rhombohedral Sr4Te3(11-20) surface in R-3m, no. 166, 11.5 Å thin film by PBEsol → vacuum work function 2.59 eV
tetragonal MgRh2Al(110) surface in P4/mmm, no. 123, 10.6 Å thin film by SCAN+rVV10 → vacuum work function 4.56 eV
trigonal Nb4W2Mo3(11-20) surface in P-3m1, no. 164, 9.0 Å thin film by r²SCAN → vacuum work function 4.53 eV
Ti2Ag in I4/mmm, (101) surface, 14.1 Å film by PBEsol → vacuum work function 3.49 eV
tetragonal CeRuSiH(100) surface in P4/nmm, no. 129, 8.3 Å thin film by BEEF-vdW (remark: doubtful) → vacuum work function 3.91 eV
Sc3Ru2Ir in P4/mmm, (110) surface, 9.0 Å film by PBEsol → vacuum work function 4.17 eV
Zr2TiPdTe8 in Pm, sheet, 1 layer by rVV10 → vacuum work function 4.82 eV
MnP-type NiGe(010) surface, 3.4 Å thin film by vdW-DF-cx → vacuum work function 4.73 eV